First-principles data

Compound & Symmetry & Method & Result \\
\hline
Sc8As3PS3 & R-3m, #166 & DFT-r2SCAN & absorption of a small sphere in water (400 to 700 nm) 15 μm²/μm³; absorption of a small sphere in water (700 to 1350 nm) 14 μm²/μm³ \\
CsBe2Br5 & C2, #5 & r²SCAN+rVV10 & energy of formation -1.42 eV per atom \\
C12H8FN2O2V & P-1, #2 & r²SCAN+rVV10 & nearest neighbours (H–C) 1.08 Å; nearest neighbours (N–C) 1.32 Å; nearest neighbours (C–C) 1.36 Å; nearest neighbours (V–O) 1.62 Å; nearest neighbours (V–F) 1.81 Å \\
BaYAgS3 & P2_1/m, #11 & r²SCAN+rVV10 & energy of formation -1.91 eV per atom \\